At the GW (G₀W₀@r²SCAN) level, MgIn2Se4 (space group I-4, No. 82) shows a calculated band gap of 2.76 eV.

According to DFT-PBE, AuCu3-type UGe3 (space group Pm-3m, No. 221) has a calculated band gap of 0.00 eV. Experiment gives it a band gap of 0 eV (a metal, no gap).

At the r²SCAN+rVV10 level, KGdO2 (space group R-3m, No. 166) shows a calculated band gap of 4.03 eV.

At the DFT-r2SCAN level, Lu3O4Cl (space group P4/mmm, No. 123) shows a calculated band gap of 1.36 eV.

According to DFT-r2SCAN, CsRu2P2 (space group I4/mmm, No. 139) has a calculated band gap of 0.00 eV.

At the DFT-HSE06 level, RbNa2Au3Sb2 (space group R-3m) shows a calculated band gap of 0.63 eV.

At the DD-r²SCANH with spin-orbit coupling level, PbSnO2 (space group Imma, No. 74) shows a calculated band gap of 1.21 eV.

According to DFT-r2SCAN, MnNi2Pt (space group P4/mmm, No. 123) has a calculated band gap of 0.00 eV.

At the DFT-r2SCAN level, BaHgPb (space group P3m1) shows a calculated band gap of 0.00 eV.

At the DFT-r2SCAN level, Re2CoN (space group P-6m2, No. 187) shows a calculated band gap of 0.00 eV.

According to r²SCAN+rVV10, MnRhSb (space group F-43m, No. 216) has a calculated band gap of 0.00 eV.

According to DFT-HSE06, ordered Cs0.5K0.5PaSe3 (space group P-6m2, No. 187) has a calculated band gap of 1.32 eV.

According to DFT-HSE06, La2CuInSe5 (space group Cmc2_1, No. 36) has a calculated band gap of 0.60 eV.

According to DFT-HSE06, AgAuBr4 (space group C2/c) has a calculated band gap of 1.47 eV.

According to DFT-HSE06, Cs3LaBi2 (space group Ibam, No. 72) has a calculated band gap of 1.09 eV.

According to DFT-r2SCAN, Ba2ScOsO6 (space group Cmcm, No. 63) has a calculated band gap of 1.26 eV.

At the r²SCAN+U level, MoTcCl7 (space group C2/m) shows a calculated band gap of 1.80 eV.

At the r²SCAN0 level, KBe4F9 (space group P-6c2) shows a calculated band gap of 11.05 eV.

At the DFT-r2SCAN level, NiFeO2(OH)2 (space group Fdd2) shows a calculated band gap of 0.00 eV.

At the DFT-r2SCAN level, Cs4Au3F13 (space group C2/m, No. 12) shows a calculated band gap of 2.54 eV.

At the r²SCAN+rVV10 level, Sr6SbAsN2 (space group Fm-3m) (no spin) shows a calculated band gap of 0.62 eV.

At the DFT-r2SCAN level, Y3Pt2CuAl3 (space group P-62m) (no spin) shows a calculated band gap of 0.00 eV.

According to r²SCAN+U, MnZr2Cl6 (space group P-3m1, No. 164) has a calculated band gap of 0.93 eV.

According to r²SCAN+rVV10, Cs2MnFe(CN)6 (space group Fm-3m, No. 225) has a calculated band gap of 2.77 eV.